Simulation summary

cubic TiAl3, +0.5% uniaxial strain along [110] | HSE12s | lowest zone-center optical phonon frequency (negative if imaginary) 269.5 cm⁻¹